{"formula": "4H-SiC", "case": "In_C, 4H polytype, hexagonal carbon site, q = +2, 3 unpaired spins, without phonon-carrier scattering, defect density 1e20 cm⁻³, orientation-averaged", "xc": "PBEsol (partly with r²SCAN force constants) + T-matrix and Boltzmann transport", "remark": "the same calculation in r2SCAN missed its lab check on dopants that give free carriers; the defect's scattering is probably a little low; leaves out scattering by the defect's spin or reorientation; from a small supercell, whose images affect the defect strongly", "lattice thermal conductivity κL at 300 K including only the force-constant perturbation of the defect [W/(m K)]": 196}